Formula  Symmetry  Case  Method  Remark  Change in formation energy at -1% strain under uniaxial stress along [110] in the most favourable orientation (charge +1, Fermi level at the valence band top) [meV]
zinc-blende SiGe  F-43m  vacancy of Si next to interstitial H, an ordered alloy, in its lowest form at each charge  DFT-HSE06  it may have changed its form; not checked against measurements  -33